Calculated properties

Al(N(CH3)3) adsorbed on Al/Rh-terminated RhAl(110) by rev-vdW-DF2 -> net Bader charge of the adsorbate 1.48 e, work function change upon adsorption at one adsorbate per 1.01 nm² -2.27 eV, highest unscaled harmonic adsorbate frequency ω_max 3038 cm⁻¹
gaseous InMe(OiPr), name: isopropoxo(methyl)indium by ωB97M-V//ωB97X-D3(BJ) -> In 5s AO contribution to the ionized MO (vertical ionization) 32 %, In 5p AO contribution to the ionized MO (vertical ionization) 25 %, C 2p AO contribution to the ionized MO (vertical ionization) 19 %, O 2p AO contribution to the ionized MO (vertical ionization) 12 %, fraction of the vertically ionized orbital outside the occupied free-atom shells 7 %, root-mean-square radius of the orbital emptied on vertical ionisation 2.0 Å